[DFT (r2SCAN)] InGa5Sn4 (space group P4/mmm): average QTAIM atomic volume of In = 24.0 Å^3, average QTAIM atomic volume of Ga = 20.4 Å^3, average QTAIM atomic volume of Sn = 25.2 Å^3
[DFT (r2SCAN)] Sr3RuC3N3 (space group #176): unsigned quadrupole coupling constant (QCC) of N = 1.82 MHz, highest pure quadrupole resonance frequency of nitrogen = 1.38 MHz
[DFT (r2SCAN)] FeMnVSi (space group #216): per-atom electron population of the occupied V(3d) states = 3.9, V 3d-band center vs. E_F (occupied states) = -2.81 eV, per-atom electron population of the occupied Mn(3d) states = 6.2, Mn 3d-band center vs. E_F (occupied states) = -1.84 eV, per-atom electron population of the occupied Fe(3d) states = 7.1, Fe 3d-band center vs. E_F (occupied states) = -2.17 eV
[DFT (r2SCAN)] ZrNpSrO6 (space group #163): energy above the ground-state hull = 82 meV/atom, cohesive energy per atom = 6.56 eV per atom, theoretical density = 6.01 g/cm^3, energy of formation including the spin-orbit interaction = -3.382 eV per atom
[DFT (r2SCAN)] Rh5SrP3 (space group #63): electronic density of states at the Fermi level N(E_F) = 0.32 per eV per atom
[DFT (r2SCAN)] AlGa2Zn6 (space group #12): per-atom electron population of the occupied Zn(3d) states = 10, Zn 3d-band center vs. E_F (occupied states) = -7.91 eV, per-atom electron population of the occupied Ga(4s) states = 1.3, Ga 4s-band center vs. E_F (occupied states) = -5.69 eV, per-atom electron population of the occupied Ga(4p) states = 2.3, Ga 4p-band center vs. E_F (occupied states) = -4.02 eV
[DFT (r2SCAN)] Al3Co2Y (space group #191): average Bader charge of Y = 1.67 e, average Bader charge of Co = -2.50 e, average Bader charge of Al = 1.11 e
[r2SCAN+U] Li4PbCu3F12 (space group Im-3): d_NN(Cu–F) = 1.91 Å, d_NN(Li–F) = 2.00 Å, d_NN(Pb–F) = 2.67 Å
[DFT (r2SCAN)] AuNb5Ti6 (space group #71): K = 115 GPa
[DFT (r2SCAN)] GaInNb4C2 (space group #187): bulk elastic modulus = 178 GPa
[r2SCAN+rVV10 shifted to the HSE06 gap] CuCsPo (space group #12): n(0) = 2.57, high-frequency dielectric constant = 6.60, real refractive index (589 nm) = 2.84, Δn(λ → ∞) = 0.615, 589 nm birefringence = 0.747, direct absorption onset at α = 1 μm⁻¹ = 0.97 eV
[DFT (r2SCAN)] Pt6RhV (space group #123): per-atom electron population of the occupied V(3d) states = 3.7, V 3d-band center vs. E_F (occupied states) = -2.30 eV, per-atom electron population of the occupied Rh(4d) states = 8.3, Rh 4d-band center vs. E_F (occupied states) = -2.29 eV, per-atom electron population of the occupied Pt(5d) states = 8.9, Pt 5d-band center vs. E_F (occupied states) = -3.78 eV
[DFT (r2SCAN)] Co4NiCuS8 (space group #216): highest spin moment in any atom-centred sphere = 0.75 μB
[r2SCAN+rVV10] C9H16O5S (space group #4): V_zz(S) = -24.5 ×10²¹ V/m², S quadrupolar asymmetry parameter η_Q = 0.64, unsigned quadrupole coupling constant (QCC) of S = 41.2 MHz, highest pure quadrupole resonance frequency of sulfur = 21.9 MHz
[DFT (r2SCAN)] ScBaF5 (space group #15): band gap E_g neglecting spin-orbit coupling (r2SCAN) = 6.57 eV
[r2SCAN+rVV10] Zr3BrCl7 (space group #156): formation energy per atom = -2.04 eV per atom